Simulation summary

## TiSi (space group Cmcm), (010) facet, thickness t = 9.3 Å
vdW-DF2 results
surface energy: 1.5 J/m²